DFT results

Crystal & Space group & System & Method & Remark & m$_{e}$* [mₑ] \\
\hline
BaSe2Mo2O11 & Cmc21 & +1.5% biaxial strain in the (010) plane & optB88-vdW & - & 2.17 \\
C14H8S2 & P21/c & at 4 GPa & MGGAC & - & 1.52 \\
Mg3Zn3S4Se2 & P3m1 & - & TASK & - & 0.28 \\
YSc$_{2}$AlN$_{4}$ & C2/m & (010)-plane biaxial strain: +1% & DFT (PBEsol) & doubtful: the gap is so narrow that the bands may be inverted & 0.27 \\
delafossite ScCuO$_{2}$ & R-3m & (0001)-plane biaxial strain: +1.5% & AM05 & - & 0.72 \\
ordered In$_{0.25}$Ga$_{0.75}$N & R3m & - & DFT (PBEsol) & - & 0.09 \\
Ba$_{2}$Mg$_{4}$Si$_{3}$GeO$_{14}$ & Pm & - & r2SCAN meta-GGA & - & 0.45 \\
C6Cl6 & P21/c & -0.5% biaxial strain in the (100) plane & HSE06+D3 & doubtful & 3.77 \\
LiCd$_{2}$InTe$_{4}$ & I-42m & - & DFT (PBEsol) & - & 0.12 \\
OsCuC$_{5}$N$_{6}$O & I4mm & - & SOGGA11 & doubtful & 2.78 \\
Pb$_{7}$Se$_{6}$Te & C2/m & - & mTASK & doubtful & 0.19 \\
LiF2H & R-3m & - & r2SCAN meta-GGA & - & 0.76 \\